amorphous In-Ga-O with In:Ga = 2:1, In atom (bonded to 5 O; to 6 O without the defect; 2.41 Å from the defect) at an O vacancy (charge 0; the missing O was bonded to 4 In; nearest metals In at 1.8 Å, In at 1.9 Å, In at 2.4 Å, In at 2.5 Å and Ga at 3.5 Å) | HSE06 on r2SCAN geometries (remark: such values missed their lab check, which had only other elements; a learned potential made the glass; the sign means little, as η is near 1) | ¹¹⁵In C_Q: -277 MHz
amorphous In-Ga-Zn oxide (In:Ga:Zn = 10:1:1), In atom (bonded to 6 O; 3.57 Å from the defect) at an O vacancy with one H 3.3 Å away (charge -1; as H on metal; the missing O was bonded to 2 Ga and 1 Zn; the metals nearest to the vacant site are Ga at 1.6 Å, In at 2.0 Å, Ga at 2.2 Å, Zn at 3.3 Å and In at 3.7 Å) | LAK on r2SCAN geometries (remark: such values missed their lab check, which had only other elements; a learned potential made the glass; it may ionize in a larger cell; metals trap two of the electrons, and in HSE06 such forms are almost never as stable as charge +1; includes a lasting rearrangement of the glass) | ¹¹⁵In C_Q: 142 MHz
amorphous multicomponent oxide with In, Ga and Zn cations in a mole ratio of 1:1:2, In atom (bonded to 6 O at 2.11 to 2.39 Å), defect-free, quenched sample 7 | r2SCAN (remark: such values missed their lab check, which had only other elements; a learned potential made the glass) | ¹¹⁵In C_Q: -131 MHz | η (EFG): 0.78
amorphous In-Zn-O with In:Zn = 2:1, In atom (bonded to 6 O; 3.75 Å from the defect) at an O vacancy holding one H (charge +1; as H on metal; the missing O was bonded to 2 In and 1 Zn; nearest metals Zn at 1.8 Å, In at 2.1 Å, In at 2.6 Å, In at 3.7 Å and Zn at 3.8 Å) | LAK on r2SCAN geometries (remark: such values missed their lab check, which had only other elements; a learned potential made the glass; includes a lasting rearrangement of the glass; the sign means little, as η is near 1) | ¹¹⁵In C_Q: 303 MHz
amorphous multicomponent oxide with In, Ga and Zn cations in a mole ratio of 2:3:1, In atom (bonded to 6 O at 2.07 to 2.40 Å), defect-free, quenched sample 3 | HSE06 on r2SCAN geometries (remark: such values missed their lab check, which had only other elements; a learned potential made the glass) | ¹¹⁵In C_Q: -266 MHz
amorphous multicomponent oxide with In, Ga and Zn cations in a mole ratio of 4:1:1, In atom (bonded to 5 O at 2.00 to 2.29 Å), defect-free, quenched sample 6 | HSE06 on r2SCAN geometries (remark: such values missed their lab check, which had only other elements; a learned potential made the glass) | ¹¹⁵In C_Q: -379 MHz
amorphous multicomponent oxide with In, Ga and Zn cations in a mole ratio of 2:1:2, In atom (bonded to 5 O at 2.09 to 2.26 Å), defect-free, quenched sample 7 | HSE06 on r2SCAN geometries (remark: such values missed their lab check, which had only other elements; a learned potential made the glass) | ¹¹⁵In C_Q: 146 MHz
amorphous In-Zn-O with In:Zn = 1:2, In atom (bonded to 6 O at 2.10 to 2.51 Å), defect-free, quenched sample 6 | HSE06 on r2SCAN geometries (remark: such values missed their lab check, which had only other elements; a learned potential made the glass; the sign means little, as η is near 1) | ¹¹⁵In C_Q: -247 MHz
amorphous In-Ga-Zn oxide (In:Ga:Zn = 3:2:1), In atom (bonded to 6 O at 2.06 to 2.40 Å), defect-free, quenched sample 3 | r2SCAN (remark: such values missed their lab check, which had only other elements; a learned potential made the glass) | ¹¹⁵In C_Q: -204 MHz | η (EFG): 0.19
amorphous In-Zn-O with In:Zn = 5:1, In atom (bonded to 4 O; to 5 O without the defect; 2.70 Å from the defect) at interstitial H (charge -1; as a hydroxyl; nearest metals In at 2.7 Å, In at 2.7 Å, In at 2.9 Å, In at 3.3 Å and In at 3.3 Å) | r2SCAN (remark: such values missed their lab check, which had only other elements; a learned potential made the glass; metals trap two of the electrons, and in HSE06 such forms are almost never as stable as charge +1; includes a lasting rearrangement of the glass) | ¹¹⁵In C_Q: 226 MHz | η (EFG): 0.52
amorphous In-Ga oxide (In:Ga = 1:2), In atom (bonded to 6 O; to 5 O without the defect; 3.65 Å from the defect) at an O vacancy holding one H (charge -1; as H on metal; the missing O was bonded to 1 In and 2 Ga; nearest metals Ga at 1.8 Å, In at 2.1 Å, Ga at 2.4 Å, In at 3.0 Å and Ga at 3.6 Å) | r2SCAN (remark: such values missed their lab check, which had only other elements; a learned potential made the glass; it may ionize in a larger cell; metals trap two of the electrons, and in HSE06 such forms are almost never as stable as charge +1) | ¹¹⁵In C_Q: 306 MHz | η (EFG): 0.33
amorphous In-Ga oxide (In:Ga = 3:1), In atom (bonded to 6 O; 2.80 Å from the defect) at interstitial H (charge +1; as a hydroxyl; nearest metals Ga at 2.4 Å, In at 2.6 Å, In at 2.7 Å, In at 2.8 Å and In at 3.1 Å) | LAK on r2SCAN geometries (remark: such values missed their lab check, which had only other elements; a learned potential made the glass) | ¹¹⁵In C_Q: -239 MHz
amorphous In-Ga-Zn oxide (In:Ga:Zn = 3:1:1), In atom (bonded to 6 O at 2.11 to 2.36 Å), defect-free, quenched sample 5 | r2SCAN (remark: such values missed their lab check, which had only other elements; a learned potential made the glass; the sign means little, as η is near 1) | ¹¹⁵In C_Q: 157 MHz | η (EFG): 0.92
underdense amorphous InGaZnO₄ of density 5.53 g/cm³, In atom (bonded to 6 O; 3.57 Å from the defect) at an O vacancy holding two H (charge 0; as two H on metals; the missing O was bonded to 3 In and 1 Ga; nearest metals Ga at 1.9 Å, In at 2.3 Å, In at 2.4 Å, In at 2.8 Å and Zn at 3.3 Å) | LAK on r2SCAN geometries (remark: such values missed their lab check, which had only other elements; a learned potential made the glass; includes a lasting rearrangement of the glass) | ¹¹⁵In C_Q: 96 MHz
amorphous multicomponent oxide with In, Ga and Zn cations in a mole ratio of 5:1:3, In atom (with a share of the trapped electrons; neighbours O at 2.16, 2.20, 2.28 and 2.30 Å; nearest metal Zn at 2.80 Å; 1.94 Å from the defect) at an O vacancy (charge 0; the missing O was bonded to 2 In and 2 Zn; nearest metals Zn at 1.5 Å, In at 1.9 Å, In at 2.0 Å, Zn at 2.9 Å and Zn at 3.5 Å) | LAK on r2SCAN geometries (remark: such values missed their lab check, which had only other elements; a learned potential made the glass; the structure isn't a minimum in HSE06) | ¹¹⁵In C_Q: -217 MHz | η (EFG): 0.58
amorphous In-Ga-Zn oxide (In:Ga:Zn = 5:1:6), In atom (bonded to 6 O; 3.68 Å from the defect) at an O vacancy holding one H (charge -1; as H on metal; the missing O was bonded to 2 In and 1 Ga; nearest metals Ga at 1.6 Å, In at 1.7 Å, In at 2.4 Å, Zn at 3.3 Å and Zn at 3.7 Å) | LAK on r2SCAN geometries (remark: such values missed their lab check, which had only other elements; a learned potential made the glass; it may ionize in a larger cell; metals trap two of the electrons, and in HSE06 such forms are almost never as stable as charge +1) | ¹¹⁵In C_Q: -204 MHz
amorphous multicomponent oxide with In, Ga and Zn cations in a mole ratio of 2:1:3, In atom (bonded to 5 O at 2.08 to 2.42 Å), defect-free, quenched sample 4 | HSE06 on r2SCAN geometries (remark: such values missed their lab check, which had only other elements; a learned potential made the glass) | ¹¹⁵In C_Q: 279 MHz
amorphous In-Zn-O with In:Zn = 1:1, In atom (bonded to 5 O at 2.05 to 2.58 Å), defect-free, quenched sample 7 | HSE06 on r2SCAN geometries (remark: such values missed their lab check, which had only other elements; a learned potential made the glass) | ¹¹⁵In C_Q: -168 MHz
In₂O₃ (amorphous), In atom (bonded to 5 O at 2.05 to 2.30 Å), defect-free, quenched sample 5 | HSE06 on r2SCAN geometries (remark: such values missed their lab check, which had only other elements; a learned potential made the glass) | ¹¹⁵In C_Q: 271 MHz
amorphous In-Ga-Zn oxide (In:Ga:Zn = 1:3:6), In atom (bonded to 6 O; to 5 O without the defect; 2.75 Å from the defect) at interstitial H (charge -1; as a hydroxyl; nearest metals Zn at 2.3 Å, Zn at 2.3 Å, Zn at 2.6 Å, Zn at 2.7 Å and In at 2.8 Å) | LAK on r2SCAN geometries (remark: such values missed their lab check, which had only other elements; a learned potential made the glass; metals trap two of the electrons, and in HSE06 such forms are almost never as stable as charge +1) | ¹¹⁵In C_Q: 120 MHz
amorphous multicomponent oxide with In, Ga and Zn cations in a mole ratio of 1:4:1, In atom (bonded to 5 O; to 6 O without the defect; 2.60 Å from the defect) at an O vacancy (charge +2; the missing O was bonded to 1 In and 2 Ga; nearest metals Ga at 2.6 Å, In at 2.6 Å, Ga at 2.8 Å, Ga at 3.0 Å and Ga at 3.2 Å) | LAK on r2SCAN geometries (remark: such values missed their lab check, which had only other elements; a learned potential made the glass; the sign means little, as η is near 1) | ¹¹⁵In C_Q: 247 MHz
amorphous In-Zn-O with In:Zn = 1:5, In atom (bonded to 5 O at 2.09 to 2.21 Å), defect-free, quenched sample 4 | HSE06 on r2SCAN geometries (remark: such values missed their lab check, which had only other elements; a learned potential made the glass) | ¹¹⁵In C_Q: -162 MHz
amorphous multicomponent oxide with In, Ga and Zn cations in a mole ratio of 1:3:2, In atom (bonded to 5 O; 3.89 Å from the defect) at an O vacancy (charge 0; the missing O was bonded to 1 In, 1 Ga and 2 Zn; nearest metals In at 1.5 Å, Zn at 1.8 Å, Ga at 2.0 Å, Zn at 2.5 Å and Ga at 3.6 Å) | LAK on r2SCAN geometries (remark: such values missed their lab check, which had only other elements; a learned potential made the glass) | ¹¹⁵In C_Q: 220 MHz
amorphous In-Ga-O with In:Ga = 1:5, In atom (bonded to 4 O; 3.21 Å from the defect) at interstitial H (charge +1; as a hydroxyl; nearest metals Ga at 2.3 Å, Ga at 2.5 Å, Ga at 2.7 Å, In at 2.9 Å and In at 3.1 Å) | HSE06 on r2SCAN geometries (remark: such values missed their lab check, which had only other elements; a learned potential made the glass) | ¹¹⁵In C_Q: -386 MHz